- BaCu2O2 (I41/amd): WC (remark: doubtful: it includes the strain energy of another functional's geometry) heat of formation -1.33 eV/atom
- rhombohedral ordered W0.25Mo0.75(0001) surface (R-3m), 5.5 Å film: r2SCAN electronic DOS in a window of about ±0.2 eV centered on the Fermi energy 0.965 states/eV per atom
- LaPd2As2 (I4/mmm), (100) surface, 8.5 Å film: r²SCAN+SOC (remark: doubtful) electronic DOS in a window of about ±0.2 eV centered on the Fermi energy 0.476 states/eV per atom
- MnVBi2 (P-3m1), (11-20) surface, 6.3 Å film: PBE mean distance to the closest neighbouring atom 2.765 angstrom, slab thickness d between the centres of the outermost atoms 4.319 angstrom, shortest interatomic distance d_min 2.667 angstrom
- Sr2HfZrO6 (P4/mmm): PBEsol highest zone-center phonon frequency of the computed cell 834.4 cm^-1
- tetragonal LaCuAl3(100) surface (I4mm), 6.5 Å film: PBEsol computed band gap 0.00 eV
- rhombohedral ordered BiIn0.5Ga0.5O3 (R3): RPBE+D3 computed widest gap in the density of states around E_F 1.768 eV, computed occupied-unoccupied gap 1.768 eV
- orthorhombic TaTiSi4(110) surface (F222), 6.2 Å film: PBEsol surface energy σ 2.73 J m-2